First-principles data

We ran PBEsol ΔSCF on r2SCAN+rVV10 geometries on an O atom (bonded to C, and to Zr of the surface) of intact adsorbed MeCHO on hydroxylated monoclinic ZrO$_{2}$($\bar{1}$11) surface (4.5 bridging OH/nm²) (surface coverage 0.75 nm⁻²) (remark: not checked against measurements; a bond of the surface opens) and found that its core-level O 1s binding-energy shift (relative to O bonded to C in gaseous MeCHO) is -3.00 eV.